| compound | system | method | remark | quadrupole coupling constant (QCC) eQV_zz/h for sulfur-33 [MHz] | EFG asymmetry (V_xx − V_yy)/V_zz | Voronoi spin population of the atom [electrons] | N_p↑ − N_p↓ in the atom's PAW sphere [electrons] | integrated d spin density inside the atomic PAW sphere [electrons] |
|---|---|---|---|---|---|---|---|---|
| diamond cubic silicon | vacancy next to a substitutional S atom, charge -1, spin 1/2, about Cs symmetry, nucleus: S with 3 Si at 2.31 Å, part of the defect, 3.76 Å from the atom with the most spin | DFT-HSE06 | sensitive to the k-mesh | 23.8 | 0.01 | 0.008 | 0.001 | 0.001 |